| Formula | Case | Functional | Remark | Isotropic hyperfine coupling constant of ⁶⁷Zn [MHz] | ⁶⁷Zn dipolar hyperfine coupling T (A∥ = a$_{iso}$ + 2T) [MHz] |
|---|---|---|---|---|---|
| wurtzite ZnO | pair made of a silver atom occupying a zinc lattice site and a nitrogen atom occupying an oxygen lattice site, charge +3, spin 1/2, about Cs symmetry, nucleus: Zn with 3 O at 1.89 to 1.93 Å, 2.82 Å from the atom with the most spin, mean of 2 alike | r2SCAN on HSE06 geometries | the isotropic part lacks core polarization | 4.63 | 1.15 |